DFT results

Within HSE06-D3(BJ)//r²SCAN+rVV10, bis(cyclopentadienyl)dimethylhafnium adsorbed on a-HfO₂ with an OH site density of 6.7 sites/nm² (in-plane cell area 1.19 nm²) (remark: not checked against measurements; one patch of a glass that a learned potential made) is found to have a molecular adsorption energy (negative if bound) of -1.51 eV.
Antisite disorder in Pt₂Al₃ in P3̄m1, #164 (LRO parameter 0.75, ordered = 1, random = 0) was studied in PBEsol, where its typical distance from Pt to the nearest Pt equals 2.83 Å, its typical distance from Pt to the nearest Al equals 2.47 Å and its typical distance from Al to the nearest Al equals 2.76 Å.
a short-circuited metal-insulator-metal stack (metal: Al(111), insulator: wurtzite Al₀.₆₇Sc₀.₃₃N(0001)) (8 cation planes thick, ordered alloy with zigzag chains of the rarer cation, fcc Al strained to fit the film, abrupt single-domain model, with 1/3 H added for each outermost cation at its top interface, polarized toward the top interface) was studied in r²SCAN+rVV10 (remark: not checked against measurements; an electrode reconstructed), where its out-of-plane polarization in the film's middle as a share of the bulk's equals 100 %.
An In atom (neighbours O at 2.13, 2.14, 2.15 and 2.33 Å; nearest metal Ga at 3.05 Å; 3.02 Å from the defect) with the most spin in its sphere at an O vacancy holding two H (charge +1; as one H on metal and a hydroxyl; the missing O was bonded to 1 In, 1 Ga and 1 Zn; nearest metals Ga at 1.7 Å, Zn at 2.0 Å, Zn at 2.9 Å, In at 3.0 Å and In at 3.6 Å) in a-InGaZnO₄ (low density, 5.24 g/cc) was studied in HSE06 on r²SCAN geometries (remark: a learned potential made the glass), where its net s spin on the atom (in its PAW sphere) equals 0.194 electrons, its net p spin on the atom (in its PAW sphere) equals 0.063 electrons and its net d spin on the atom (in its PAW sphere) equals 0.004 electrons.
A surface Ti atom (bonded to 8 Si, and to 2 N of the adsorbate; 1.8 Å below the adsorbate-free surface's top heavy atom) beside intact adsorbed N2 on clean C54-TiSi₂(001) (0.64 nm⁻² coverage) was studied in r²SCAN ΔSCF on r²SCAN+rVV10 geometries (remark: its lab check passed, but had no case like this; the thin slab distorts; the surface is metastable, as it has a lower form; its calibration, in a metal, may not carry over; a bond of the surface opens), where its core-level Ti 2p3/2 binding energy (from the Fermi level, calibrated to one measured line) equals 454.18 eV.
Within r2SCAN, oxygen interstitial defect in amorphous In-Ga-Zn oxide of metal composition In:Ga:Zn = 3:2:1 (charge 0, as a peroxide ion, with O bonded to Zn at 2.10 Å, In at 2.13 Å, In at 2.37 Å, and O bonded to Ga at 2.08 Å, In at 2.27 Å, In at 2.58 Å) (remark: a learned potential made the glass) is found to have a O-O bond length of 1.521 Å, a highest harmonic wavenumber of the defect's atoms, with the host held of 819 cm-1 and a mean Bader charge of that O of -0.72 e.
Within ωB97X-D3(BJ), gaseous CoF2(NH2) (name: amidodifluorocobalt) is found to have a Hirshfeld charge on the Co atom of 0.55 e, a Hirshfeld charge on each F atom of -0.29 e, a Hirshfeld charge on the amido ligand of 0.04 e, a Hirshfeld spin population on the Co atom of 2.96, a Hirshfeld spin population on each F atom of 0.24 and a Hirshfeld spin population on the amido ligand of 0.57.
Within PBEsol ΔSCF on r²SCAN+rVV10 geometries, a C atom (bonded to N and 2 C; one of 2 alike) of intact adsorbed benzotriazole on clean Si(100)-p(2×2) with buckled dimers (0.85 nm⁻² coverage) (remark: its lab check passed, but had no case like this; less sure, as electrons probably drifted into a level that the hole pulls down) is found to have a core-level C 1s binding energy (from the vacuum level of the adsorbate-free surface, calibrated to one measured line) of 291.03 eV.
The reaction N-H* + SiH3(NSi2H6) → N-SiH2(NSi2H6)* + H2 (first ligand exchange) on β-Si3N4(0001) with 6.0 NH2 and 6.0 NH per nm² (1.50 nm² cell) was studied in rev-vdW-DF2//r²SCAN+rVV10 (remark: r2SCAN+rVV10 missed its lab check on barriers), where its activation barrier (from the adsorbed state) equals 1.19 eV, its transition-state energy (relative to the separated reactants) equals 0.79 eV and its reverse barrier (from the adsorbed products) equals 1.42 eV.
Within harmonic transition-state theory on optB88-vdW//rev-vdW-DF2, the surface reaction C₂H₄* → CH₂CH* + H* on the Si-terminated IrSi(011) surface (axes b < a < c) (remark: the same calculation in rev-vdW-DF2 missed its lab check on barriers) is found to have a log10 of the forward rate constant in s⁻¹ (200 °C) of 5.8, a log10 of the forward rate constant in s⁻¹ (300 °C) of 7.1, a log10 of the forward rate constant in s⁻¹ (400 °C) of 8.0, a log10 of the backward rate constant in s⁻¹ (300 °C, per site at unit coverages) of 8.8 and a log10 of the reaction probability per collision from the gas (300 °C) of -1.1.
atomic S adsorbed on α-cristobalite SiO2(101) with 2.4 OSiMe3 and 2.4 OH per nm² (adsorbate density 0.61 nm^-2) was studied in ωB97M-V//r²SCAN+rVV10 (remark: not checked against measurements; distant slab atoms move, so it may depend on the cell's size; one of several forms of this termination; at best metastable, as a reacted form is lower in r2SCAN+rVV10), where its adsorption energy (negative if bound) equals -0.71 eV.
The etch step (*Ge)2(*GeCl)GeCl + HF(g) → (*Ge)2GeClF + *GeHCl (HF breaking the Ge-Ge dimer bond) on Ge(100)-(2×1):Cl with one Cl per dimer atom (A_cell = 1.28 nm²) was studied in rev-vdW-DF2//r²SCAN+rVV10 (remark: not checked against measurements), where its adsorption energy before reaction (negative if bound) equals -0.22 eV, its reaction energy (from the separated reactants to the product) equals 0.45 eV and its reaction energy (from the separated reactants to the product, at the best site found) equals 0.23 eV.
Within B2GP-PLYP-D3(BJ)//ωB97X-D3(BJ), the gas-phase dissociative electron attachment e⁻ + ZnEt(CF3) → Zn(CF3) + C2H5⁻ (remark: not checked against measurements) is found to have a thermochemical threshold energy at 0 K of 3.19 eV.
platinum monosilicide in Pnma, #62 was studied in RPBE on rescaled r²SCAN geometries (remark: not checked against measurements), where its bulk ballistic conductance per area at 300 K (along [001]) equals 0.384 ×10¹⁵ S/m².
Within transition-state theory on rev-vdW-DF2//r²SCAN+rVV10, the reaction O-H* + MoCl5 → O-MoCl4* + HCl at a full inhibitor layer of bis(dimethylamino)dimethylsilane (bound by SiMe2(NMe2)2 + 2 H* → SiC4H13N* + C2H7N; 2.0 per nm²), less one molecule per cell, on amorphous WO3 with 4.1 OH per nm² (a model of tungsten's native oxide) (1.46 nm² cell, gas at 10 Pa) (remark: not checked against measurements; a product has no bond to the surface, and might desorb; a structure isn't fully relaxed; a surface atom is drawn up, over an unknown barrier; from a constrained structure, not a true saddle; one patch of a glass that a learned potential made; with estimated vibrations) is found to have a log10 of the reverse rate constant in s⁻¹ (400 °C) of 10.5.
Within HSE06, host O atom near the interface of a-Al₂O₃ on a-In₃GaZn₂O₈ (3.9 Å into the amorphous In3GaZn2O8 from interface 1, total charge +1, reaction: O-H → H on another O, sought towards the channel's middle) (remark: one path at one site in one model; may include a change elsewhere in the stack; the products have a lower arrangement; not checked against measurements) is found to have a reaction energy (final less initial state) of 0.29 eV.
Within optB88-vdW//rev-vdW-DF2, CHCHO* dissociation into HCO* and CH* on Ir(211) (remark: not checked against measurements) is found to have a reaction energy (each species adsorbed separately) of -0.38 eV.
zinc blende AlN with Gd on 41.7% of the cation sites (stress-free, one quasi-random Al28Gd20N48 cell) was studied in r²SCAN+rVV10 (remark: not checked against measurements), where its energy relative to the wurtzite phase equals 80.4 meV per formula unit.
gaseous SnMeCl3 was studied in PBE0-D3(BJ), where its Sn-C distance (centre to ligand) equals 2.114 Å, its Sn-Cl distance (centre to ligand) equals 2.311 Å, its intrinsic atomic orbital charge on the central Sn equals 1.29 e and its Bader charge on the central Sn equals 1.93 e.
the reaction Sn(NCO)₄(g) + e⁻ → Sn(NCO)₃⁺(g) + NCO⁻(g) + e⁻ was studied in ωB97M-V//ωB97X-D3(BJ) (remark: not checked against measurements), where its thermochemical threshold energy at 0 K equals 8.63 eV.
Within rev-vdW-DF2, CH₃C(C)CH₂(a) → CH₃C(C)CH(a) + H(a) on the Ru(101̄5) facet (remark: not checked against measurements) is found to have a reaction energy (each species adsorbed separately) of -0.33 eV.
Within r²SCAN-D4/SMD//B3LYP-D4, the aqueous cleavage of the Si-O bond of Si(CH3)3-OSi(OH)3 (a cluster model of a silylated oxide or low-k film) by H3PO4 with H3O⁺ (explicit solvation by 3 extra waters, 1 molar etchant in preassociated form, direct channel, not via an adduct) (remark: this method missed its lab check) is found to have a Gibbs energy barrier at 25 °C (largest rise from the reactants or any minimum reached first) of 99.3 kJ/mol and a log10 of the Eyring rate per bond in s⁻¹ (25 °C, 1 mol/L of preassociated etchant) of -4.6.
MoOCl4 adsorbed on a full inhibitor layer of ethanol (bound by EtOH + OH* → C2H5O* + H2O; 5.4 per nm²) on a-Al₂O₃ with an OH site density of 7.2 sites/nm² (in-plane cell area 1.11 nm²) was studied in transition-state theory on HSE06-D3(BJ)//r²SCAN+rVV10 (remark: not checked against measurements; one patch of a glass that a learned potential made; the slab has a lower form; with estimated vibrations), where its log10 of the rate constant of molecular desorption in s⁻¹ (250 °C) equals 12.9.
the gas-phase dissociation AlMe(SMe)⁺ → AlMe + SMe⁺ was studied in ωB97M-V//ωB97X-D3(BJ) (remark: not checked against measurements), where its dissociation energy at 0 K equals 5.01 eV.